First-principles data

| Formula | Symmetry | Case | Method | Remark | Energy of formation [eV] |
|---|---|---|---|---|---|
| L11 PtPd | - | Pd_Pt^{0} defect, 32-atom cell, Pd-rich | GGA-PBE | doubtful: it includes the strain energy of another functional's geometry | 0.01 |
| trigonal SnSi2Ge3 | P3m1, trigonal | Vac_Si^{0} defect (site 2 of 2), 24-atom cell, from the pure elements | GGA-PBEsol | - | 2.13 |
| ScGa4Al3N8 | Pm | neutral Ga vacancy (site 1 of 4), 32-atom cell, from the pure elements | GGA-PBEsol | doubtful: the cell, or its vacuum, may be too small for this result | 7.02 |
| monoclinic ScYO3 | C2/m, monoclinic | Vac_Sc^{0} defect, 30-atom cell, from the pure elements | MACE-MPA-0 (machine-learned potential) | - | 10.35 |
| monoclinic W2MoS6 | Cm, monoclinic | H_i^{0} defect, 36-atom cell, from the pure elements | MACE-MPA-0 (machine-learned potential) | doubtful: it includes the strain energy of another functional's geometry | 0.69 |
| monoclinic Sc5Al2N7 | C2/m, monoclinic | Al_Sc^{0} defect (site 3 of 3), 42-atom cell, from the pure elements | BLYP | doubtful: it includes the strain energy of another functional's geometry | 1.50 |
| triclinic Hf7ZrCN7 | P1, triclinic | Vac_N^{0} defect (site 1 of 7), 32-atom cell, from the pure elements | PET-OMat-S (machine-learned potential) | - | 3.30 |
| LuAl3O6 | R3 | neutral Al vacancy (site 1 of 3), 40-atom cell, from the pure elements | SevenNet-l3i5 (machine-learned potential) | - | 10.12 |
| W4Ge3Si5 | Amm2 | neutral W vacancy (next to 6 Ge and 4 Si), 24-atom cell, from the pure elements | optB88-vdW | doubtful: it includes the strain energy of another functional's geometry | 1.85 |
| rhombohedral TiSiC2 | R3m, rhombohedral | Vac_C^{0} defect (next to 3 Si and 1 Ti), under -1% of biaxial strain in the (0001) plane (on the ordered crystal's own axes), 64-atom cell, from the pure elements | GGA-PBEsol | doubtful | 2.08 |
| tetragonal CaFe2PAs | I4mm, tetragonal | As_P^{0} defect, 25-atom cell, from the pure elements | GGA-PBEsol | - | 0.94 |
| InAlAs2 | P1 | neutral As vacancy (site 1 of 6), 24-atom cell, from the pure elements | GGA-PBEsol | doubtful | 3.27 |
| orthorhombic HfWTi2O8 | Cmm2, orthorhombic | Vac_Ti^{0} defect (site 2 of 2), 24-atom cell, from the pure elements | r²SCAN | doubtful: it includes the strain energy of another functional's geometry | 4.29 |
| monoclinic PtNiGeSi | P21/m, monoclinic | Vac_Pt^{0} defect, 32-atom cell, from the pure elements | GGA-PBE | - | 1.99 |
| zinc-blende BP | F-43m, cubic | P_B^{0} defect, 54-atom cell, P-rich | GGA-PBEsol | doubtful | 2.38 |
| trigonal Ga4Al2N5P | P3m1, trigonal | Vac_Ga^{0} defect (site 2 of 4), 36-atom cell, from the pure elements | MACE-MPA-0 (machine-learned potential) | - | 3.80 |
| γ-TiCu | - | Vac_Cu^{0} defect, 32-atom cell, Ti-rich | GGA-PBE | - | 1.00 |
| tetragonal LaAlSi | I41md, tetragonal | Si_Al^{0} defect, 30-atom cell, from the pure elements | r²SCAN | - | 0.35 |
| orthorhombic LiAuAsCl | Pmmn, orthorhombic | Au_Cl^{0} defect, 32-atom cell, from the pure elements | PBE+D3 | doubtful: it includes the strain energy of another functional's geometry | 2.96 |
| zinc-blende AlP | F-43m | neutral Al interstitial, 32-atom cell, Al-rich | SCAN | doubtful: it includes the strain energy of another functional's geometry | 4.44 |
| monoclinic Bi5SbTe9 | Cm, monoclinic | Bi_Te^{0} defect (site 3 of 6), 30-atom cell, from the pure elements | PBE+D3(BJ) | - | 0.71 |
| trigonal Zr2S3Se | P3m1, trigonal | Se_S^{0} defect (site 1 of 3), 24-atom cell, from the pure elements | DFT-LDA | doubtful: it includes the strain energy of another functional's geometry | 0.58 |
| HgZnSSe | P3m1 | neutral S-on-Se antisite (next to 4 Zn), 32-atom cell, from the pure elements | r2SCAN+rVV10 | - | -0.28 |
| C15 ZrZn2 | Fd-3m | neutral Zr vacancy, 24-atom cell, Zn-rich | AM05 | doubtful: it includes the strain energy of another functional's geometry | 0.98 |
| Al4PAsSb2 | R3m | neutral As vacancy, 32-atom cell, from the pure elements | MACE-MPA-0 (machine-learned potential) | - | 3.04 |
| trigonal K2TiF6 | P-3, trigonal | Vac_K^{0} defect, 27-atom cell, from the pure elements | GGA-PBE | - | 6.82 |
| trigonal K2PdC2 | P-3m1, trigonal | Vac_C^{0} defect, 30-atom cell, from the pure elements | vdW-DF-cx | doubtful: it includes the strain energy of another functional's geometry | 3.09 |
| trigonal ScCuS2 | P3m1, trigonal | Vac_Cu^{0} defect, 36-atom cell, from the pure elements | GGA-PBE | - | 0.45 |
| tetragonal Rb2Mg2SbBi | P4mm, tetragonal | Vac_Bi^{0} defect, 24-atom cell, from the pure elements | PET-OMAD-S (machine-learned potential) | - | 2.58 |
| Mo2S3Te | P3m1 | neutral Te vacancy, 24-atom cell, from the pure elements | rev-vdW-DF2 | - | 1.50 |
| triclinic Na4SiO4 | P-1, triclinic | Vac_Na^{0} defect (site 1 of 4), 36-atom cell, from the pure elements | PBE+D3(BJ) | doubtful: it includes the strain energy of another functional's geometry | 4.03 |
| La5YO9 | Cm | neutral Li interstitial, 30-atom cell, from the pure elements | GGA-PBEsol | - | 1.84 |